Simulation summary

[rev-vdW-DF2] SiH3CH3* on acac-precovered Si-terminated CoSi2(111) (3.4 acac per nm²), 1.49 nm² cell, acac: acetylacetonate (remark: this method missed its lab check on clean surfaces; the surface itself rearranges; the layer has a lower arrangement that the search missed): adsorption energy (negative if bound) = -0.09 eV
[r2SCAN+rVV10] amorphous HfSiO4, reaction Si-O + H2S → Si-SH + H-O of one molecule with one Si-O bond, at one 1.61 Å bond picked for a low transition state and for a low product, with the attacked Si bonded to 4 O, and the leaving O to 1 Si and 1 Hf at an angle of 137° to the bond (remark: not checked against measurements; a learned potential made the glass; other bonds change too; the search is unsure in glasses with a metal): energy of the molecule beside the bond before it reacts (relative to the free gas and the empty glass) = -0.50 eV
[ωB97M-V/SMD//B3LYP-D4] hydrolytic cleavage of the aluminum–antimony bond of the AlSb model compound Al(OH)2(H2O)-SbH2 by H2O in an aqueous medium, hydrolysis in pure water, 3 additional explicit water molecules (remark: this method missed its lab check; includes the metal's uptake of water; the metal may hold too few waters): Gibbs energy of the intermediate relative to the separated reactants (with the bond broken and no new group other than water on the metal, 25 °C) = -6.9 kJ/mol, Gibbs energy of the second transition state relative to the separated reactants (H transfer, 25 °C) = 1.6 kJ/mol
[PBEsol ΔSCF on r2SCAN geometries] beta-Si3N4, complex formed by O at the N position and Hf at the Si position, charge +1, on the N site with 3 Si at 1.73 Å, atom: N with 2 Si at 1.70 to 1.71 Å and 1 Hf at 1.97 Å, 2.0 Å from the defect (remark: such values missed their lab check): core-level N 1s binding-energy shift (relative to the same site in the perfect crystal) = -0.19 eV, core-level N 1s binding-energy shift (relative to the mean over N's sites in the perfect crystal) = -0.09 eV
[PBEsol on r2SCAN geometries] an extra Pt atom in hydrogenated amorphous silicon carbonitride (SiCN:H) with 39% H, charge +3, Fermi level at mid-gap, mean over cells' lowest sites (remark: not checked against measurements; the glass is a bond-switching model; charge or spin leaves the guest in some cells; the glass settled further in some cells): solution energy (against bulk Pt) = 6.40 eV, solution energy (against a free Pt atom) = -0.01 eV
[DFT-r2SCAN] NbN [P-6m2], Mn interstitial migration (remark: not checked against measurements): migration barrier (in all three dimensions) = 2.90 eV, solution energy at the highest saddle (against bulk Mn) = 9.99 eV
[r2SCAN with HSE06 band edges] ordered Hf0.5Zr0.5O2 [Cmmm], Mn at an interstitial site (remark: a lower state may be missing; less sure for a partly filled d or f shell; an unsure finite-size correction; the host's gap may be too narrow): transition level above valence band (+4/+3) = 1.80 eV, transition level below conduction band (+4/+3) = 3.49 eV
[BEEF-vdW on rev-vdW-DF2 geometries] bare tetragonal SrTiO3(001), TiO2-ended, ordered monolayer of the thiol C6H6S (R-SH → RS* + H*, R = phenyl, H* on a surface anion), Γ = 2.2 molecules nm⁻², 2/cell (remark: not checked against measurements): reaction energy per molecule (from the uncoated surface and the gas, negative if favourable) = -1.26 eV
[PBEsol on HSE06 geometries] SiO2/Si(110) interface, interstitial H (charge -1; 1.3 Å into the amorphous SiO2 from the interface; nearest its centre are H at 0.0 Å, Si at 1.5 Å and H at 2.3 Å) in a stack (remark: atoms' shifts narrowly missed their lab check; one small model of the interface): initial-state O 1s binding-energy shift caused by the defect (one atom 3.0 Å from the defect's centre) = -0.12 eV, initial-state Si 2p binding-energy shift caused by the defect (one atom 3.2 Å from the defect's centre) = -0.11 eV, initial-state Si 2p binding-energy shift caused by the defect (one atom 3.5 Å from the defect's centre) = -0.12 eV, initial-state O 1s binding-energy shift caused by the defect (mean over 2 atoms 3.7 Å from the defect's centre) = -0.12 eV, initial-state Si 2p binding-energy shift caused by the defect (one atom 3.7 Å from the defect's centre) = -0.28 eV, initial-state O 1s binding-energy shift caused by the defect (one atom 3.8 Å from the defect's centre) = -0.17 eV
[harmonic transition-state theory on optB88-vdW//rev-vdW-DF2] dissociation SiHCl3* → SiCl3* + H* on the Ni-terminated δ-Ni2Si(100) surface (axis setting b < a < c) precovered with 22.9 Ni atoms per nm², slab cell with a surface area of 1.05 nm² (remark: the same calculation in rev-vdW-DF2 missed its lab check on clean surfaces' barriers; an adsorbed state may be short-lived; it may split as it lands; the saddle is mainly another motion than the bond's breaking; may be too fast, as any rise to the separated fragments isn't counted): log10 of the forward rate constant in s⁻¹ (200 °C) = 12.3, log10 of the forward rate constant in s⁻¹ (300 °C) = 12.3, log10 of the forward rate constant in s⁻¹ (400 °C) = 12.3
[PBEsol ΔSCF on HSE06+D3(BJ) geometries] a-HfO2/1L-WS2 heterostructure, Hf atom (bonded to 6 O at 2.02 to 2.46 Å; 2.1 Å from the defect's centre; 2.0 Å into the amorphous HfO2 from the interface) at an O dangling bond (backed by one Hf) (charge -1; 2.0 Å into the amorphous HfO2 from the interface) in a stack (remark: atoms' shifts narrowly missed their lab check; one small model of the interface; the frozen core made Hf's shifts 21% too large in test molecules): core-level Hf 4f binding-energy shift (relative to the mean line inside the amorphous HfO2 without the defect) = -0.35 eV, initial-state part of the Hf 4f shift (relative to the mean line inside the amorphous HfO2 without the defect) = -0.33 eV, final-state (screening) part of the Hf 4f shift (relative to the mean line inside the amorphous HfO2 without the defect) = -0.02 eV
[harmonic transition-state theory on optB88-vdW//rev-vdW-DF2] the reaction Zn(C2H5)2Cl* → Zn(C2H5)2* + Cl* on W(110) (remark: the same calculation in rev-vdW-DF2 missed its lab check on barriers; a bond is so stretched that an adsorbate may be little more than its pieces; no saddle, as the path falls straight to the products): log10 of the forward rate constant in s⁻¹ (200 °C) = 13.0, log10 of the forward rate constant in s⁻¹ (300 °C) = 12.9, log10 of the forward rate constant in s⁻¹ (400 °C) = 12.8